Computed values

Q: What does DFT (r2SCAN) give for scandium replacing hafnium neighboring silicon replacing hafnium in HfZrO4 (HZO) (space group Pc) (ferroelectric orthorhombic phase with alternating (001) planes of Hf and Zr, q = -1) (remark: such values missed their lab check, which had only other elements)?
A: The initial-state ΔBE(Zr 3d) vs. defect-free crystal (single atom at r = 2.8 Å from defect center) is -0.11 eV, the initial-state ΔBE(Hf 4f) vs. defect-free crystal (single atom at r = 4.4 Å from defect center) is -0.51 eV and the initial-state ΔBE(Zr 3d) vs. defect-free crystal (single atom at r = 5.2 Å from defect center) is -0.38 eV.